Calculations on SrAuP (11-20) (space group P6_3/mmc, #194) (t_film = 8.6 Å) with LAK yield a CBM depth below vacuum of 3.00 eV.
With DFT (r2SCAN), we obtain for Bi substituting for Mo (site 2 of 2) in WMo2VSe8 (space group P3m1) (1 in 6) a DOS near E_F (about ±0.4 eV) of 0.204 states/eV per atom, a DOS spin polarization near E_F of 3.34 %, a net μ_spin per cell of 3.292 μ_B and a largest atomic spin magnetic moment of 1.163 μ_B.